Simulation summary

Compound & System & Theory & Remark & Ta 4f7/2 BE (vs. E$_F$, one-point calibration to experiment) [eV] & XPS chemical shift of Ta 4f7/2 from the substrate component [eV] & Ta 4f7/2 core-level shift excluding final-state screening, relative to the same line of the substrate [eV] & ΔBE_final(Ta 4f7/2) vs. substrate peak [eV] \\
\hline
clean Ta(110) surface & surface Ta atom (bonded to 10 Ta, and to O and 2 C of the adsorbate; 0.1 Å above the adsorbate-free surface's top heavy atom) beside intact adsorbed acetylacetone (enol), adsorbed at an areal density of 0.81/nm² & r²SCAN ΔSCF on r²SCAN+rVV10 geometries & its lab check passed, but had no case like this & 22.36 & 0.79 & 0.82 & -0.03 \\